First-principles data

Compound  Symmetry  Case  Theory  Static ω_min in the supercell (SCPH, 300 K, r2SCAN+U-corrected MLIP) [cm⁻¹]  Lowest cell-doubling phonon frequency in the static limit (SCPH, 300 K, r2SCAN+U-corrected MLIP) [cm⁻¹]  SCPH-renormalized static frequency of the softest optical phonon at q = 0 and T = 300 K in an ML potential corrected to r2SCAN+U [cm⁻¹]  Lowest optical phonon frequency at Γ in the static limit, provided the mode is polar (SCPH, 300 K, r2SCAN+U-corrected MLIP) [cm⁻¹]  Anharmonicity measure σ at 300 K including zero-point motion (SCPH, r2SCAN+U-corrected potential)  Vibrational free energy F_vib at 300 K from SCPH with an r2SCAN+U-corrected potential [meV per atom]
Cu2VO3(AsO4)  Cc  temperature: 300  self-consistent phonons (a learned potential corrected by r2SCAN+U, on DFT's structure as the potential relaxed it when warm)  35  35  44  44  0.44  42.3